First-principles data

ZnCd3O4 in I4mm was studied in DFT-LDA (remark: doubtful: it includes the strain energy of another functional's geometry), where its energy of formation equals -0.91 eV/atom. Within DFT (r2SCAN), ZrMoN2 in P-3m1 is found to have an energy of formation of -0.98 eV/atom. Within DFT (r2SCAN), TaTiC2 in R-3m, #166 (remark: doubtful: it includes the strain energy of another functional's geometry) is found to have an energy of formation of -0.94 eV/atom. La2PN in P4/mmm, #123 was studied in PW91, where its energy of formation equals -1.21 eV/atom. Ga2InScO6 in R3, #146 was studied in SevenNet-l3i5 (machine-learned potential), where its energy of formation equals -2.15 eV/atom. NiRu in Pm-3m, #221 was studied in WC, where its energy of formation equals 0.28 eV/atom. Cd2AsH in P4/mmm, #123 was studied in DFT (PBEsol), where its energy of formation equals 0.18 eV/atom. GaIn2AsSb2 in P3m1, #156 was studied in DFT (PBE), where its energy of formation equals -0.16 eV/atom. MoNbSe4 in Cm, #8 was studied in r²SCAN+rVV10, where its energy of formation equals -0.86 eV/atom. SnPbBa2O6 in Fm-3m, #225 was studied in DFT (r2SCAN), where its energy of formation equals -2.22 eV/atom. TaLuO4 in I4_1md, #109 was studied in SevenNet-0 (machine-learned potential), where its energy of formation equals -3.28 eV/atom. NiScAs in F-43m, #216 was studied in MACE-MPA-0 (machine-learned potential), where its energy of formation equals -0.98 eV/atom. Within DFT (PBEsol), Ta2Se5 in I4/mmm, #139 is found to have an energy of formation of -0.15 eV/atom. Within DFT (PBEsol), Ag3Zn3Sn2 in Pmm2 is found to have an energy of formation of 0.03 eV/atom. GeVCSn in P3m1, #156 was studied in DFT (r2SCAN) (remark: doubtful: it includes the strain energy of another functional's geometry), where its energy of formation equals 0.42 eV/atom. Within DFT (PBE), ordered HgS0.25Se0.25Te0.5 in R3m, #160 is found to have an energy of formation of -0.14 eV/atom. In the lab, Al2O3 (α, R-3c) shows a formation enthalpy of -1669.8 kJ/mol, or -3.4613 eV/atom (298 K). Within DFT (PBEsol), θ-Al2O3 in C2/m (remark: doubtful: it includes the strain energy of another functional's geometry) is found to have an energy of formation of -3.02 eV/atom. ordered ZnSiS1.5Te1.5 in C2/m, #12 was studied in rev-vdW-DF2, where its energy of formation equals -0.27 eV/atom. Within PET-MAD-S 1.6 (machine-learned potential), YPSe2Te2 in P-6m2, #187 (remark: doubtful: it includes the strain energy of another functional's geometry) is found to have an energy of formation of -0.53 eV/atom. Within r²SCAN+D3(BJ)-ATM, AlLa6Mg in P4/mmm, #123 is found to have an energy of formation of -0.13 eV/atom. Within DFT-LDA, ordered K0.5Li0.5S in P6_3/mmc, #194 (remark: doubtful: it includes the strain energy of another functional's geometry) is found to have an energy of formation of -1.00 eV/atom. ordered Sn0.5Ge0.5 in P6_3mc, #186 was studied in DFT (PBEsol), where its energy of formation equals 0.04 eV/atom. Ni4Mn3LiO12 in Im-3, #204 was studied in PBE+U, where its energy of formation equals -1.33 eV/atom. WGePbO6 in P2, #3 was studied in LAK (remark: doubtful: it includes the strain energy of another functional's geometry), where its energy of formation equals -1.89 eV/atom. CdSnO2 in P4mm, #99 was studied in SevenNet-l3i5+D3(BJ) (machine-learned potential), where its energy of formation equals -1.05 eV/atom. Within DFT-LDA, ordered Si1.5Ge0.5C in I-4m2, #119 is found to have an energy of formation of 0.17 eV/atom. ordered GaTe0.25Se0.25S0.5 in P3m1, #156 was studied in PET-OMat-S+D3(BJ) (machine-learned potential), where its energy of formation equals -0.53 eV/atom. HfSrSi3O9 in P-6c2, #188 was studied in DFT (PBEsol), where its energy of formation equals -3.14 eV/atom. ordered Ta0.5Nb0.5N in P-6m2, #187 was studied in DFT-LDA, where its energy of formation equals -1.58 eV/atom. CdPbZr2S6 in Pmm2 was studied in PET-MAD-S 1.6 (machine-learned potential), where its energy of formation equals -1.17 eV/atom. PtMnTe2 in P-3m1, #164 was studied in PET-OMat-S (machine-learned potential), where its energy of formation equals -0.17 eV/atom. GaPd4Co in Pnma, #62 was studied in DFT (PBE), where its energy of formation equals -0.20 eV/atom.